At the transition-state theory on rev-vdW-DF2//r2SCAN+rVV10 level, WCl5 adsorbed on clean ruthenium (0001) surface (1.01 nm² supercell) (remark: this method missed its lab check on desorption) shows a Arrhenius activation energy of molecular desorption (250 °C) of 4.63 eV, a log10 of the rate constant of molecular desorption in s⁻¹ (150 °C) of -36.5, a log10 of the rate constant of molecular desorption in s⁻¹ (250 °C) of -26.0, a log10 of the rate constant of molecular desorption in s⁻¹ (350 °C) of -18.8 and a log10 of the rate constant of molecular desorption in s⁻¹ (450 °C) of -13.7. According to HSE06-D3(BJ)//r2SCAN+rVV10, the ligand transfer F* + TiCl4 → Cl* + TiFCl3, which hands Cl to a top Zn atom (originally bonded to 4 F and 1 O) on fluorinated wurtzite ZnO(10-10), with 11.9 F per nm² (1.34 nm² cell) (remark: not checked against measurements; the surface is metastable, as it has a lower form) has a reaction energy (from the separated reactants to the separated products) of -0.84 eV and a reaction energy (from the separated reactants to the adsorbed products, before desorption) of -0.66 eV. According to PBEsol on HSE06 geometries, interstitial H (charge +1; 3.0 Å into the amorphous SiO2 from the interface; nearest its centre are H at 0.0 Å, O at 1.0 Å and O at 1.8 Å) in a stack of SiO₂ on (110)-oriented Si₀.₇₅Ge₀.₂₅ strained to match the silicon lattice (remark: atoms' shifts narrowly missed their lab check; one small model of the interface) has an initial-state O 1s binding-energy shift caused by the defect (one atom 2.8 Å from the defect's centre, the higher in value of 2 sorts there) of 1.01 eV, an initial-state Si 2p binding-energy shift caused by the defect (one atom 2.8 Å from the defect's centre) of 0.69 eV, an initial-state O 1s binding-energy shift caused by the defect (one atom 2.9 Å from the defect's centre) of 0.54 eV, an initial-state Si 2p binding-energy shift caused by the defect (one atom 2.9 Å from the defect's centre) of 0.73 eV, an initial-state O 1s binding-energy shift caused by the defect (one atom 3.1 Å from the defect's centre) of 0.61 eV and an initial-state O 1s binding-energy shift caused by the defect (one atom 3.2 Å from the defect's centre) of 0.82 eV. According to ωB97M-V/SMD//B3LYP-D4 with no outer waters, aqueous [TaF2(OH)3(H2O)] (distorted octahedral, singlet) has a HOMO energy of -11.391 eV, a LUMO energy (may be a diffuse state) of 0.693 eV, a continuum solvation energy of -128.2 kJ/mol and a dipole moment of 11.31 D.